Crystal & Symmetry & measured & Method & Theoretical least direct gap [eV] & Density [g/cm³] \\
\hline
rhombohedral thallium indium diselenide (TlInSe$_{2}$) & R3m, no. 160 & TlInSe2 (TlSe type, I4/mcm): smallest direct gap = 1.36 eV (single crystal, forbidden direct transition, extrapolated to zero pressure, optical absorption); TlInSe2 (tetragonal, I4/mcm): density = 7.18 g/cm³ (single crystal, 293 K) & HSE06+D3 & 1.27 & 7.71 \\